DFT results

## pair of neutral Ni and Rh atoms in vacuum, in the lowest electronic state located
scalar-relativistic r²SCAN results
energy of the highest occupied orbital at an internuclear distance of 0.7 Å: -4.50 eV
energy of the highest occupied orbital at an internuclear distance of 0.8 Å: -4.59 eV
energy of the highest occupied orbital at an internuclear distance of 0.9 Å: -4.64 eV
energy of the highest occupied orbital at an internuclear distance of 1 Å: -4.56 eV
energy of the highest occupied orbital at an internuclear distance of 1.1 Å: -4.39 eV
energy of the highest occupied orbital at an internuclear distance of 1.2 Å: -3.58 eV

## an isolated pair of neutral B and Fe atoms, lowest electronic state found
scalar-relativistic r²SCAN results
energy of the highest occupied orbital at an internuclear distance of 0.1 Å: -3.50 eV
energy of the highest occupied orbital at an internuclear distance of 0.125 Å: -3.33 eV
energy of the highest occupied orbital at an internuclear distance of 0.15 Å: -3.23 eV
energy of the highest occupied orbital at an internuclear distance of 0.2 Å: -3.12 eV
energy of the highest occupied orbital at an internuclear distance of 0.25 Å: -3.07 eV
energy of the highest occupied orbital at an internuclear distance of 0.3 Å: -3.03 eV

## pair of neutral He and Ge atoms in vacuum, in the lowest electronic state located
scalar-relativistic r²SCAN results
energy of the highest occupied orbital at an internuclear distance of 0.07 Å: -6.36 eV
energy of the highest occupied orbital at an internuclear distance of 0.1 Å: -6.29 eV
energy of the highest occupied orbital at an internuclear distance of 0.125 Å: -6.33 eV
energy of the highest occupied orbital at an internuclear distance of 0.15 Å: -6.42 eV
energy of the highest occupied orbital at an internuclear distance of 0.2 Å: -6.57 eV
energy of the highest occupied orbital at an internuclear distance of 0.25 Å: -6.63 eV

## an isolated pair of neutral C and In atoms, lowest electronic state found
scalar-relativistic r²SCAN results
energy of the highest occupied orbital at an internuclear distance of 0.45 Å: -5.77 eV
energy of the highest occupied orbital at an internuclear distance of 0.5 Å: -5.71 eV
energy of the highest occupied orbital at an internuclear distance of 0.6 Å: -5.56 eV
energy of the highest occupied orbital at an internuclear distance of 0.7 Å: -5.70 eV
energy of the highest occupied orbital at an internuclear distance of 0.8 Å: -5.89 eV
energy of the highest occupied orbital at an internuclear distance of 0.9 Å: -6.06 eV

## an isolated pair of neutral Zn and Ta atoms, lowest electronic state found
scalar-relativistic r²SCAN results
energy of the highest occupied orbital at an internuclear distance of 0.8 Å: -3.88 eV
energy of the highest occupied orbital at an internuclear distance of 0.9 Å: -4.37 eV
energy of the highest occupied orbital at an internuclear distance of 1 Å: -4.45 eV
energy of the highest occupied orbital at an internuclear distance of 1.1 Å: -4.50 eV
energy of the highest occupied orbital at an internuclear distance of 1.2 Å: -4.53 eV
energy of the highest occupied orbital at an internuclear distance of 1.3 Å: -4.54 eV

## pair of neutral N and Ru atoms in vacuum, in the lowest electronic state located
scalar-relativistic r²SCAN results
energy of the highest occupied orbital at an internuclear distance of 0.15 Å: -4.97 eV
energy of the highest occupied orbital at an internuclear distance of 0.2 Å: -2.94 eV
energy of the highest occupied orbital at an internuclear distance of 0.25 Å: -3.00 eV
energy of the highest occupied orbital at an internuclear distance of 0.3 Å: -3.05 eV
energy of the highest occupied orbital at an internuclear distance of 0.35 Å: -3.07 eV
energy of the highest occupied orbital at an internuclear distance of 0.4 Å: -3.07 eV

## pair of neutral Nb and Sn atoms in vacuum, in the lowest electronic state located
scalar-relativistic r²SCAN results
energy of the highest occupied orbital at an internuclear distance of 1.4 Å: -4.36 eV
energy of the highest occupied orbital at an internuclear distance of 1.5 Å: -4.36 eV
energy of the highest occupied orbital at an internuclear distance of 1.6 Å: -4.16 eV
energy of the highest occupied orbital at an internuclear distance of 1.8 Å: -4.25 eV
energy of the highest occupied orbital at an internuclear distance of 2 Å: -4.58 eV
energy of the highest occupied orbital at an internuclear distance of 2.2 Å: -4.47 eV

## pair of neutral Ge and Mo atoms in vacuum, in the lowest electronic state located
scalar-relativistic r²SCAN results
energy of the highest occupied orbital at an internuclear distance of 0.7 Å: -5.19 eV
energy of the highest occupied orbital at an internuclear distance of 0.8 Å: -5.16 eV
energy of the highest occupied orbital at an internuclear distance of 0.9 Å: -4.62 eV
energy of the highest occupied orbital at an internuclear distance of 1 Å: -3.97 eV
energy of the highest occupied orbital at an internuclear distance of 1.1 Å: -3.41 eV
energy of the highest occupied orbital at an internuclear distance of 1.2 Å: -3.95 eV

## neutral La atom interacting with a second neutral La atom in vacuum, in the lowest electronic state located
scalar-relativistic r²SCAN results
energy of the highest occupied orbital at an internuclear distance of 1.4 Å: -3.46 eV
energy of the highest occupied orbital at an internuclear distance of 1.5 Å: -3.72 eV
energy of the highest occupied orbital at an internuclear distance of 1.6 Å: -3.56 eV
energy of the highest occupied orbital at an internuclear distance of 1.8 Å: -2.78 eV
energy of the highest occupied orbital at an internuclear distance of 2 Å: -2.39 eV
energy of the highest occupied orbital at an internuclear distance of 2.2 Å: -2.47 eV

## pair of neutral H and Os atoms in vacuum, in the lowest electronic state located
scalar-relativistic r²SCAN results
energy of the highest occupied orbital at an internuclear distance of 0.3 Å: -5.36 eV
energy of the highest occupied orbital at an internuclear distance of 0.35 Å: -5.46 eV
energy of the highest occupied orbital at an internuclear distance of 0.4 Å: -5.58 eV
energy of the highest occupied orbital at an internuclear distance of 0.45 Å: -5.67 eV
energy of the highest occupied orbital at an internuclear distance of 0.5 Å: -5.71 eV
energy of the highest occupied orbital at an internuclear distance of 0.6 Å: -5.67 eV

## pair of neutral S and Ca atoms in vacuum, in the lowest electronic state located
scalar-relativistic r²SCAN results
energy of the highest occupied orbital at an internuclear distance of 1 Å: -2.88 eV
energy of the highest occupied orbital at an internuclear distance of 1.1 Å: -2.17 eV
energy of the highest occupied orbital at an internuclear distance of 1.2 Å: -2.97 eV
energy of the highest occupied orbital at an internuclear distance of 1.3 Å: -2.74 eV
energy of the highest occupied orbital at an internuclear distance of 1.4 Å: -3.15 eV
energy of the highest occupied orbital at an internuclear distance of 1.5 Å: -2.85 eV

## pair of neutral He and Pt atoms in vacuum, in the lowest electronic state located
scalar-relativistic r²SCAN results
energy of the highest occupied orbital at an internuclear distance of 0.8 Å: -6.52 eV
energy of the highest occupied orbital at an internuclear distance of 0.9 Å: -6.35 eV
energy of the highest occupied orbital at an internuclear distance of 1 Å: -6.17 eV
energy of the highest occupied orbital at an internuclear distance of 1.1 Å: -5.97 eV
energy of the highest occupied orbital at an internuclear distance of 1.2 Å: -5.76 eV
energy of the highest occupied orbital at an internuclear distance of 1.3 Å: -5.56 eV

## pair of neutral Ca and Sb atoms in vacuum, in the lowest electronic state located
scalar-relativistic r²SCAN results
energy of the highest occupied orbital at an internuclear distance of 2 Å: -4.03 eV
energy of the highest occupied orbital at an internuclear distance of 2.2 Å: -3.83 eV
energy of the highest occupied orbital at an internuclear distance of 2.4 Å: -3.94 eV
energy of the highest occupied orbital at an internuclear distance of 2.6 Å: -3.71 eV

## pair of neutral Fe and Rb atoms in vacuum, in the lowest electronic state located
scalar-relativistic r²SCAN results
energy of the highest occupied orbital at an internuclear distance of 2 Å: -3.41 eV
energy of the highest occupied orbital at an internuclear distance of 2.2 Å: -3.29 eV
energy of the highest occupied orbital at an internuclear distance of 2.4 Å: -2.84 eV
energy of the highest occupied orbital at an internuclear distance of 2.6 Å: -2.47 eV

## pair of neutral H and Cu atoms in vacuum, in the lowest electronic state located
scalar-relativistic r²SCAN results
energy of the highest occupied orbital at an internuclear distance of 0.6 Å: -6.23 eV
energy of the highest occupied orbital at an internuclear distance of 0.7 Å: -6.18 eV
energy of the highest occupied orbital at an internuclear distance of 0.8 Å: -6.10 eV
energy of the highest occupied orbital at an internuclear distance of 0.9 Å: -6.00 eV
energy of the highest occupied orbital at an internuclear distance of 1 Å: -5.89 eV
energy of the highest occupied orbital at an internuclear distance of 1.1 Å: -5.78 eV

## an isolated pair of neutral Pd and Te atoms, lowest electronic state found
scalar-relativistic r²SCAN results
energy of the highest occupied orbital at an internuclear distance of 1.4 Å: -5.20 eV
energy of the highest occupied orbital at an internuclear distance of 1.5 Å: -5.43 eV
energy of the highest occupied orbital at an internuclear distance of 1.6 Å: -5.57 eV
energy of the highest occupied orbital at an internuclear distance of 1.8 Å: -5.58 eV
energy of the highest occupied orbital at an internuclear distance of 2 Å: -5.53 eV
energy of the highest occupied orbital at an internuclear distance of 2.2 Å: -5.42 eV

## pair of neutral V and Cu atoms in vacuum, in the lowest electronic state located
scalar-relativistic r²SCAN results
energy of the highest occupied orbital at an internuclear distance of 0.2 Å: -4.41 eV
energy of the highest occupied orbital at an internuclear distance of 0.25 Å: -5.52 eV
energy of the highest occupied orbital at an internuclear distance of 0.3 Å: -5.13 eV
energy of the highest occupied orbital at an internuclear distance of 0.35 Å: -5.47 eV
energy of the highest occupied orbital at an internuclear distance of 0.4 Å: -5.56 eV
energy of the highest occupied orbital at an internuclear distance of 0.45 Å: -5.34 eV

## pair of neutral P and Sc atoms in vacuum, in the lowest electronic state located
scalar-relativistic r²SCAN results
energy of the highest occupied orbital at an internuclear distance of 1.6 Å: -3.59 eV
energy of the highest occupied orbital at an internuclear distance of 1.8 Å: -4.00 eV
energy of the highest occupied orbital at an internuclear distance of 2 Å: -4.40 eV

## pair of neutral Br and Mo atoms in vacuum, in the lowest electronic state located
scalar-relativistic r²SCAN results
energy of the highest occupied orbital at an internuclear distance of 2.2 Å: -4.87 eV

## pair of neutral Hf and Os atoms in vacuum, in the lowest electronic state located
scalar-relativistic r²SCAN results
energy of the highest occupied orbital at an internuclear distance of 0.45 Å: -3.20 eV
energy of the highest occupied orbital at an internuclear distance of 0.5 Å: -3.01 eV
energy of the highest occupied orbital at an internuclear distance of 0.6 Å: -2.44 eV
energy of the highest occupied orbital at an internuclear distance of 0.7 Å: -2.49 eV
energy of the highest occupied orbital at an internuclear distance of 0.8 Å: -2.59 eV
energy of the highest occupied orbital at an internuclear distance of 0.9 Å: -3.14 eV

## an isolated pair of neutral C and W atoms, lowest electronic state found
scalar-relativistic r²SCAN results
energy of the highest occupied orbital at an internuclear distance of 0.5 Å: -2.91 eV
energy of the highest occupied orbital at an internuclear distance of 0.6 Å: -3.69 eV
energy of the highest occupied orbital at an internuclear distance of 0.7 Å: -3.89 eV
energy of the highest occupied orbital at an internuclear distance of 0.8 Å: -3.49 eV
energy of the highest occupied orbital at an internuclear distance of 0.9 Å: -4.05 eV
energy of the highest occupied orbital at an internuclear distance of 1 Å: -3.97 eV

## pair of neutral C and Tc atoms in vacuum, in the lowest electronic state located
scalar-relativistic r²SCAN results
energy of the highest occupied orbital at an internuclear distance of 1 Å: -2.99 eV
energy of the highest occupied orbital at an internuclear distance of 1.1 Å: -3.29 eV
energy of the highest occupied orbital at an internuclear distance of 1.2 Å: -3.66 eV
energy of the highest occupied orbital at an internuclear distance of 1.3 Å: -4.45 eV
energy of the highest occupied orbital at an internuclear distance of 1.4 Å: -4.67 eV

## pair of neutral K and Cd atoms in vacuum, in the lowest electronic state located
scalar-relativistic r²SCAN results
energy of the highest occupied orbital at an internuclear distance of 0.6 Å: -3.18 eV
energy of the highest occupied orbital at an internuclear distance of 0.7 Å: -2.68 eV
energy of the highest occupied orbital at an internuclear distance of 0.8 Å: -2.69 eV
energy of the highest occupied orbital at an internuclear distance of 0.9 Å: -2.77 eV
energy of the highest occupied orbital at an internuclear distance of 1 Å: -2.83 eV
energy of the highest occupied orbital at an internuclear distance of 1.1 Å: -2.84 eV

## pair of neutral Cl and Xe atoms in vacuum, in the lowest electronic state located
scalar-relativistic r²SCAN results
energy of the highest occupied orbital at an internuclear distance of 0.6 Å: -3.82 eV
energy of the highest occupied orbital at an internuclear distance of 0.7 Å: -3.79 eV
energy of the highest occupied orbital at an internuclear distance of 0.8 Å: -2.82 eV
energy of the highest occupied orbital at an internuclear distance of 0.9 Å: -4.46 eV
energy of the highest occupied orbital at an internuclear distance of 1 Å: -3.01 eV
energy of the highest occupied orbital at an internuclear distance of 1.1 Å: -1.97 eV